| Crystal | System | Functional | d(Ru–C) in the adsorbate [Å] | d(C–O) in the adsorbate [Å] |
|---|---|---|---|---|
| Ru(Me-amd)2(CO) adsorbed on Ru(10-11) | Me-amd: N,N'-dimethylacetamidinate | rev-vdW-DF2 | 2.08 | 1.20 |